First-principles data

| crystal | symmetry | case | method | remark | result |
|---|---|---|---|---|---|
| bare W(110) | - | butylsilane adsorbed, 1.13 nm² cell | r2SCAN+rVV10 | - | difference in cell dipole moment, after minus before adsorption (positive if its positive end points outward) 0.47 e Å; Φ(with adsorbate) − Φ(without adsorbate) -0.75 eV; zero-point correction to the adsorption energy, ΔE_ZPE -0.07 eV; entropy change upon adsorption within the harmonic approximation, T = 250 °C, p = 1 bar -201 J/(mol K) |
| Ir(cyclo-CCHCHCHCH)(CH2CHCHCH2) adsorbed on the Ir(111) surface | - | - | rev-vdW-DF2 | - | shortest bond from adsorbate Ir to surface Ir 2.43 angstrom; d_min(C–Ir), adsorbate C to surface Ir 2.13 angstrom; max. Ir-C bond length (adsorbate) 2.04 angstrom; r_max(C–C), adsorbate-internal bonds 1.52 angstrom |
| Si | - | scandium interstitial, charge 0, spin 3/2, about Td symmetry, nucleus: Sc with 10 Si at 2.50 to 2.79 Å, part of the defect and with the most spin | HSE06 | the ground state is unsure; sensitive to the k-mesh | spin density integrated over the atom's Voronoi cell 0.670 electrons; net s-electron spin within the atom's projector augmented-wave sphere 0.009 electrons; p contribution to the site's PAW-sphere spin magnetisation 0.013 electrons; atomic d spin population ρd (PAW sphere) 0.564 electrons |
| wurtzite AlN with Y on 4.17% of the cation sites | - | stress-free, one quasi-random Al46Y2N48 cell, single domain | HSE06 | the same calculation in r2SCAN+rVV10 missed its lab check | piezoelectric coefficient d33 6.3 pm/V; piezoelectric coefficient d31 -2.6 pm/V; piezoelectric coefficient d15 -3.0 pm/V; effective thin-film piezoelectric constant d33,f, clamped in plane, along c 4.60 pm/V |
| CH2 adsorbed on single-layer MoS2 without a substrate | - | adsorbed without dissociation, 0.72/nm² | r2SCAN+rVV10 | - | d_min(C_ads-S_surf) 1.64 angstrom; largest change in C-H bond length on adsorption 0.003 angstrom |
| free-standing θ-Al2O3(001) slab (C2/m) with 3 cation layers | - | 11.8 x 2.9 x 5.6 Å reference cell for hkl, uncovered surfaces | r2SCAN+rVV10 | not checked against measurements | mean QTAIM charge of the cations in cation plane 1 from the surface with the higher vacuum level 2.48 e; mean QTAIM charge of the cations in cation plane 2 from the surface with the higher vacuum level 2.50 e; mean QTAIM charge of the cations in cation plane 3 from the surface with the higher vacuum level 2.49 e |
| a-InGaZnO4 | - | O atom (bonded to 1 In, 1 Ga and 1 Zn; 2.74 Å from the defect) at an O vacancy holding one H (charge -1; as H on metal; the missing O was bonded to 2 In and 1 Zn; nearest metals In at 2.0 Å, In at 2.1 Å, Zn at 2.4 Å, Ga at 2.8 Å and Ga at 2.9 Å) | r2SCAN | such values missed their lab check; a learned potential made the glass; metals trap two of the electrons, and in HSE06 such forms are almost never as stable as charge +1 | ¹⁷O quadrupolar coupling constant C_Q 3.91 MHz; quadrupolar asymmetry 0.34 |
| tetragonal CuAl2 | #140 | C-N pair (interstitial C and interstitial N), theta-phase structure, 96 sites per supercell, 3.47 Å from each other, bridged by 1 host atom, aluminum coordination 5-fold at C and 4-fold at N | RPBE on rescaled r2SCAN geometries | not checked against measurements | E_bind (> 0 attractive, < 0 repulsive) 0.213 eV |
| F on O's site in amorphous In-Ga-Zn oxide (In:Ga:Zn = 1:3:2) | - | at an O site originally bonded to Ga at 1.82 Å, Ga at 1.83 Å, Zn at 1.99 Å | DD-PBE0 | a learned potential made the glass; not checked against measurements; one site in one model; the ion has left its site, so it's more like an interstitial near a neutral vacancy | Ec − ε(-/+) 0.22 eV |
| amorphous 2:2:1 indium-gallium-zinc oxide | - | Ga atom (bonded to 4 O; 2.84 Å from the defect) at interstitial H (charge +1; as a hydroxyl; nearest metals Ga at 2.4 Å, Zn at 2.6 Å, In at 2.7 Å, Ga at 2.8 Å and In at 2.9 Å) | r2SCAN | such values missed their lab check; a learned potential made the glass | C_Q (e²qQ/h) of ⁷¹Ga 23.2 MHz; quadrupolar asymmetry 0.56 |
| reaction Si3H8* + Cl* → SiH3SiH2SiH2* + HCl* on Mo/Si-terminated tetragonal MoSi2(110) | - | - | harmonic transition-state theory on optB88-vdW//rev-vdW-DF2 | the same calculation in rev-vdW-DF2 missed its lab check on barriers; an adsorbate has partly split | log10 k_fwd (s⁻¹ per site, unit coverages) at 200 °C 1.6; log10 k_fwd (s⁻¹ per site, unit coverages) at 300 °C 3.6; log10 k_fwd (s⁻¹ per site, unit coverages) at 400 °C 5.0 |
| amorphous 4:2:3 indium-gallium-zinc oxide | - | Zn atom (bonded to 4 O; 3.55 Å from the defect) at an O vacancy holding two H (charge 0; as two H on metals; the missing O was bonded to 2 In and 2 Ga; nearest metals Ga at 1.7 Å, Ga at 2.2 Å, In at 2.4 Å, In at 2.4 Å and Zn at 3.6 Å) | r2SCAN | not checked against measurements; a learned potential made the glass; with the core hole its sign may differ | initial-state Zn 1s core-level binding energy shift relative to the Zn average in the defect-free film 0.01 eV; change in the atom's initial-state Zn 1s binding energy on introducing the defect 0.06 eV |
| the gas-phase reaction Ge(OiPr)4 → Ge(OH)(OiPr)3 + propene | - | - | ωB97M-V//PBE0-D3(BJ) | not checked against measurements | 298 K reaction enthalpy 65.1 kJ mol⁻¹; ΔGr at 298 K and 1 bar 5 kJ mol⁻¹; ΔGr at 500 K and 1 bar -38 kJ mol⁻¹; ΔGr at 700 K and 1 bar -81 kJ mol⁻¹ |
| amorphous SiO2 with 4.1 OH per nm² | - | reaction O-H* + HfCpCl3 → O-Hf(C5H5)Cl2* + HCl (HfCpCl3 = trichloro(cyclopentadienyl)hafnium) at a full inhibitor layer of bis(dimethylamino)dimethylsilane (bound by SiMe2(NMe2)2 + H* → SiC4H12N* + C2H7N; 2.1 per nm²), less one molecule per cell,, 1.45 nm² cell, gas at 10 Pa | transition-state theory on r2SCAN+rVV10 | not checked against measurements; one patch of a glass that a learned potential made; the reference layer relaxed to a lower form; the slab has a lower form; with estimated vibrations | activation energy for reaction out of the adsorbed state from the Arrhenius equation at 250 °C 0.61 eV; log10 of the prefactor of the reaction from the adsorbed state in s⁻¹ at 250 °C 12.6; log10 of the surface reaction rate constant relative to the adsorbed state, k in s⁻¹, T = 250 °C 6.7; base-10 logarithm of the reverse rate coefficient in s⁻¹ at 250 °C 9.0; Arrhenius activation energy for product desorption into the gas phase at 250 °C 0.22 eV; log10(A_des / s⁻¹) for the gaseous product at 250 °C 14.5 |
| [VOF2(H2O)3]⁺ + H⁺ + e⁻ = [VF2(OH)(H2O)3]⁺ (aqueous) | - | - | r2SCAN-D4/SMD//B3LYP-D4 with 12 explicit outer waters | the method's mean absolute error on like measurements is 0.30 V | standard reduction potential E° versus the standard hydrogen electrode 0.37 V |
| initially bare monoclinic ZrO2(-111), after replacing 5.3 O per nm² by 2 Cl each | - | removal of one surface atom as ZrCl4(g), 1.33 nm² cell | rev-vdW-DF2//r2SCAN+rVV10 | not checked against measurements; a rebuilt layer, which a real surface needn't reach; an upper bound | minimum removal energy over the sites sampled, any ligands coming from the surface 1.07 eV |